According to DFT (PBEsol), NbHf2CN2 (space group I4/mmm) (remark: without LO-TO splitting) has an ω_max(Γ) of 642 cm^-1. At the r2SCAN+D3(BJ)-ATM level, titanite-type CaGe2O5 (space group C2/c) (remark: without LO-TO splitting) shows an ω_max(Γ) of 883 cm^-1.